Compound, Space group, Functional, Result
Ta4MnNi, "I422, tetragonal", r²SCAN, site-projected magnetic moment of Ta -0.10 Bohr magnetons; site-projected magnetic moment of Mn 2.05 Bohr magnetons; site-projected magnetic moment of Ni 0.05 Bohr magnetons
NaAuCl6, "C2/m, monoclinic", r2SCAN+rVV10 shifted to the HSE06 gap, refractive index extrapolated to infinite wavelength 1.81; clamped-ion dielectric permittivity ε(∞) 3.27; refractive index at a wavelength of 589 nm 1.88; long-wavelength Δn 0.405; birefringence (λ = 589 nm) 0.476; Abbe number (ν_d) 14
PdCu4Zn, "C2/m, monoclinic", r²SCAN, volume 12.4 Å³ per atom
Sr2Pd4ZnGe3, "P-4m2, tetragonal", r²SCAN, unscreened Drude plasma energy 4.70 eV; minimum unscreened plasma energy over polarizations 3.82 eV; energy of the lowest plasmon mode 12.72 eV; −ε_1/ε_2 at 633 nm 0.76; percentage of solar radiation absorbed by an opaque slab 34 %; light transmittance τ_v of a 10 nm layer 39 %
Cu2MnCr3O8, "R-3m, rhombohedral", r2SCAN+U, average interband ε₂ between 800 and 2500 nm 3.7
LaMgCuIn, F-43m, r²SCAN, ω_p 4.76 eV; rms band velocity at the Fermi level 7.12 ×10⁵ m/s; ρ_0λ product 15.6 ×10⁻¹⁶ Ω m²
Pd3V2S8, P-3m1, r2SCAN+rVV10, average electron effective mass 1.00 m_0
Ba3(CO3)Cl4, Pnma, r²SCAN, main component V_zz of the EFG tensor at C 3.05 ×10²¹ V/m²; η_Q(C) 0.04